First-principles data

a-GaZnO (Ga:Zn = 5:1), Ga atom (with a share of the trapped electrons; neighbours O at 1.86, 1.93 and 1.93 Å; nearest metal Ga at 2.46 Å; 1.7 Å from the defect) at an O vacancy with one H 2.1 Å away (charge -1; as H on metal; the missing O was bonded to 3 Ga; the metals nearest to the vacant site are Ga at 1.5 Å, Ga at 1.7 Å, Ga at 2.5 Å, Ga at 3.5 Å and Zn at 3.5 Å) by r2SCAN ΔSCF (remark: not checked against measurements; a learned potential made the glass; metals trap two of the electrons; without the cell's charged background, about 0.2 eV higher per unit of positive charge) => Ga 2p chemical shift in binding energy, referenced to the average of all Ga sites in the defect-free film -0.71 eV
Al(C2H5)3 on Al-terminated Al3Ta(110) with 15.1 F atoms per nm² preadsorbed, slab cell with a surface area of 1.4 nm² by RPBE//rev-vdW-DF2 (remark: the same calculation in rev-vdW-DF2 missed its lab check on clean surfaces; the surface itself rearranges; the layer has a lower arrangement that the search missed; the search may have missed a lower arrangement of the layer; may include a further rebuilding of the surface) => surface binding energy of the adsorbate, E_b (negative if bound) -0.06 eV
the gas-phase ligand exchange Ti(N(CH3)2)2Cl2 + BH3 → TiH(N(CH3)2)2Cl + BH2Cl by ωB97X-D3(BJ) => reaction entropy ΔS_r (298 K, 1 bar) 16.1 J/(mol K), ΔZPE of reaction -0.4 kJ mol⁻¹
amorphous 1:4:1 indium-gallium-zinc oxide, O atom (neighbours Ga at 1.88 Å (which has 4 O), Ga at 1.95 Å (4 O), In at 2.19 Å (6 O), In at 2.58 Å (6 O)), quenched structure 7, no defects, broadening of 1 eV, energy axis shifted so the ZnO peak matches experiment by LAK with a full core hole on r2SCAN geometries (remark: such values missed their lab check; a learned potential made the glass) => onset energy of the oxygen K-edge NEXAFS spectrum at the 0.25 Mb level 532.85 eV, centroid energy of the O K-edge absorption spectrum between 528 and 548 eV 538.19 eV, O K-edge XAS peak position (1st of 2 peaks) 534.7 eV, absorption peak position E_peak at the O K edge (peak 2 of 2) 537.4 eV
ordered Hf0.5Zr0.5O2 (Pc, No. 7), Rh atom occupying a Hf lattice site (Rh_Hf), polar orthorhombic phase, Hf and Zr in alternate (001) planes, charge -2, spin 1/2, about C1 symmetry, nucleus: O with 2 Zr at 1.96 to 2.05 Å and 1 Rh at 2.26 Å, 2.26 Å from the atom with the most spin by HSE06 => p-orbital spin population in the atom's PAW sphere 0.068 electrons
NH2- and NH-containing a-Si3N4 in a rearranged atomic configuration, one impact of a neutral 25 eV Ne atom, perpendicular impact, aimed 1.12 Å laterally from a N atom 4.2 Å beneath the top and 0.41 Å from a Si atom 5.2 Å beneath the top, 0 K slab, at the instant of greatest force on the projectile by PBEsol on r2SCAN geometries (remark: not checked against measurements; one trajectory, not a mean; a learned potential made the glass) => P.E. w.r.t. the resting slab and a non-interacting projectile 9.78 eV
C (Fd-3m, No. 227), Be–H complex (Be_C–H_i), Cs geometry, charge q = 0 by RPBE at r2SCAN's lattice (remark: may depend on the cell's size and k-points) => H–C bond length at the defect 1.117 Å, Be–H bond length at the defect 1.240 Å
bare MgO(100), surface Mg atom (bonded to 5 O, and to N of the adsorbate; 0.1 Å above the adsorbate-free surface's top heavy atom; one of 2 alike) beside intact adsorbed SiMe2(NMe2)2, coverage 0.71 per nm² by PBEsol ΔSCF on r2SCAN+rVV10 geometries (remark: its lab check passed, but had no case like this; its calibration, in a metal, may not carry over) => Mg 2p3/2 binding energy (referenced to the vacuum level of the adsorbate-free surface, calibrated to one measured line) 53.49 eV
rutile SnO2 (P42/mnm), vacancy of Sn, net spin 2 μB at charge -2 and 1 μB at charge -3 by DD-r2SCAN (remark: one charge is never the lowest (negative U); such values missed their lab check) => structural relaxation energy of the q = -2 state from the atomic positions of the q = -3 state 1.29 eV, electron–phonon coupling strength (Huang–Rhys factor) in charge state -2, from the geometry of charge state -3 37, effective phonon energy ħΩ in charge state -2, along the -2/-3 configuration coordinate 30 meV, structural relaxation energy of the q = -3 state from the atomic positions of the q = -2 state 1.41 eV, electron–phonon coupling strength (Huang–Rhys factor) in charge state -3, from the geometry of charge state -2 37, effective phonon energy ħΩ in charge state -3, along the -2/-3 configuration coordinate 34 meV
amorphous In-Ga oxide (In:Ga = 2:1), O atom (of a hydroxyl; neighbours Ga at 1.96 Å (which has 5 O), Ga at 2.28 Å (5 O), In at 2.28 Å (6 O); H at 0.990 Å; 0.99 Å from the defect) at interstitial H (charge +1; as a hydroxyl; nearest metals Ga at 2.4 Å, In at 2.6 Å, Ga at 2.7 Å, In at 2.7 Å and Ga at 2.8 Å) by LAK on r2SCAN geometries (remark: such values missed their lab check; a learned potential made the glass) => ¹⁷O quadrupole coupling C_Q (eQV_zz/h) -4.76 MHz, η_Q 0.48
gas-phase oxidative-addition pathway from PtCl2(CO) + H2S to PtH(SH)Cl2(CO) by PW6B95-D3(BJ)//ωB97X-D3(BJ) (remark: the same calculation in ωB97M-V missed its lab check on transition metals' reaction enthalpies; a species has a lower, rearranged form) => 298 K reaction enthalpy -19.4 kJ mol⁻¹
OH-terminated anatase TiO2(001) (4.7 terminal OH nm⁻²), surface Ti atom (bonded to 4 O, and to O of the adsorbate; 1.6 Å below the adsorbate-free surface's top heavy atom) beside intact adsorbed butanal, surface concentration Γ = 0.78 nm⁻² by HSE06 ΔSCF on r2SCAN+rVV10 geometries (remark: the real surface's full reconstruction is left out; its calibration, in a metal, may not carry over; at best metastable, as a reacted form is lower; a bond of the surface opens; less sure for a transition metal in a compound) => Ti 2p3/2 binding energy (referenced to the vacuum level of the adsorbate-free surface, calibrated to one measured line) 463.41 eV
ordered In0.5Al0.5P (P-4m2, No. 115), interstitial O atom (O_i) by r2SCAN => Bader charge of the O atom in charge state 0 -1.65 e, Bader charge of the O atom in charge state -2 -1.63 e
β-Ga2O3 (C2/m), In on Ga's site next to a vacancy of Ga, charge -2, spin 1/2, on the Ga site with 4 O at a mean 1.84 Å and the Ga site with 6 O at a mean 2.00 Å, about Cs symmetry, nucleus: Ga with 6 O at 1.87 to 2.19 Å, part of the defect, 6.53 Å from the atom with the most spin by r2SCAN on HSE06 geometries => ⁶⁹Ga quadrupole coupling constant -35.6 MHz, net unpaired spin inside the atomic Voronoi polyhedron 0.000 electrons
amorphous Ga-Zn oxide (Ga:Zn = 1:1), Ga atom (with a share of the trapped electrons; neighbours O at 1.86, 1.90 and 1.95 Å; nearest metal Zn at 2.40 Å; 4.0 Å from the defect) at interstitial H (charge -1; as a hydroxyl; nearest metals Zn at 2.4 Å, Ga at 2.4 Å, Zn at 2.4 Å, Zn at 2.6 Å and Ga at 3.2 Å) by LAK ΔSCF on r2SCAN geometries (remark: not checked against measurements; a learned potential made the glass; metals trap two of the electrons; includes a lasting rearrangement of the glass; without the cell's charged background, about 0.2 eV higher per unit of positive charge) => Ga 2p chemical shift in binding energy, referenced to the average of all Ga sites in the defect-free film -0.68 eV
the aqueous equilibrium [Zn(NH2OH)2(H2O)4]²⁺ + NH2OH ⇌ [Zn(NH2OH)3(H2O)3]²⁺ + H2O, ligand, in any protonation state: hydroxylamine by ωB97M-V/SMD//B3LYP-D4 with 12 explicit outer waters (remark: this method missed its lab check; the method's mean absolute error on like measurements is 2.5 log units; a structure keeps a stray imaginary mode) => base-10 logarithm of the binding constant K at 25 °C 1.3, Δ_rG⦵(25 °C) -7.2 kJ mol⁻¹
GaAs, As–B complex (As_Ga–B_Ga), charge +1, spin 1/2, about Cs symmetry, nucleus: As with 1 As at 2.49 Å and 3 Ga at 2.49 Å, 4.15 Å from the atom with the most spin, mean of 2 alike by r2SCAN on HSE06 geometries => C_Q(⁷⁵As) 137 MHz, net unpaired spin inside the atomic Voronoi polyhedron 0.082 electrons
a-HfO2 on a-InGaZnO4, O atom (bonded to 3 Hf at 2.02 to 2.15 Å; 0.5 Å from the defect's centre; 2.3 Å into the amorphous HfO2 from the interface) at an O vacancy (charge +2; 1.9 Å into the amorphous HfO2 from the interface) in a stack by HSE06 (remark: one small model of the interface; includes a wider rearrangement of the stack; atoms move off their sites; the defect has rebonded away from its first site) => ground-state intrinsic atomic orbital (IAO) charge on the oxygen atom -0.75 e
reaction HCl* → Cl* + H* on Ni-terminated δ-Ni2Si(100) (axes b < a < c) precovered with 2.9 PF3 per nm², slab cell with a surface area of 1.05 nm² by RPBE//rev-vdW-DF2 (remark: not checked against measurements) => reaction energy with each species adsorbed separately -1.01 eV
abstraction reaction MoOCl3 + SiCl3 → MoOCl2 + SiCl4 in the gas phase by ωB97X-D3(BJ) => Hirshfeld charge of Mo in the first product 0.73 e, r_Si–Cl (new bond in product 2) 2.02 Å, MBO(Si–Cl) for the new bond in the second product 1.25, net charge on Si in the second product from Hirshfeld population analysis 0.34 e
InP, P–Sn complex (P_In–Sn_In), lowest-energy configuration for each charge state by HSE06 (remark: the pair may not be bound) => min. slope of formation energy vs. (001) biaxial tensile strain across orientational variants of the defect, q = +3, E_F = VBM 31 meV/%, (dE_f/dε_∥)_max over orientations, (001) biaxial strain, tension positive, q = +3, E_F = E_VBM 43 meV/%, strain sensitivity of the defect formation energy under [110] uniaxial tensile stress, signed minimum over orientations (q = +3, Fermi level at VBM) 15 meV/%, strain coefficient of the formation energy (tension positive) for uniaxial loading along [110] with free lateral relaxation, most positive over orientations, charge +3, Fermi level at E_V 23 meV/%
Ti2CN (I4_1/amd, No. 141), K diffusion via vacancies, ordered alloy, substitutional on the Ti site, paired with a Ti vacancy by RPBE on r2SCAN geometries (remark: not checked against measurements; the host rearranges differently round the pair and the lone vacancy) => impurity–vacancy binding energy (positive if attractive) 0.84 eV
H interstitial in amorphous In-Ga-Zn-O (In:Ga:Zn = 3:1:1), realization no. 2 of the 168-atom cell by HISS (remark: a learned potential made the glass; the activation energy is too high, to judge by measurements) => percolation barrier for migration, referenced to the deepest site, charge +1 1.38 eV
amorphous 5:1:6 indium-gallium-zinc oxide, O atom (bonded to 3 In; 3.77 Å from the defect) at interstitial H (charge +1; as a hydroxyl; nearest metals Ga at 2.4 Å, In at 2.6 Å, Zn at 2.9 Å, In at 3.1 Å and In at 3.2 Å) by r2SCAN (remark: not checked against measurements; a learned potential made the glass; without the cell's charged background, about 0.2 eV higher per unit of positive charge; with the core hole its sign may differ) => initial-state oxygen 1s core-electron binding energy minus its mean value in the film without defects -0.07 eV, initial-state O 1s core-level binding energy shift relative to the same atom in the defect-free structure 0.03 eV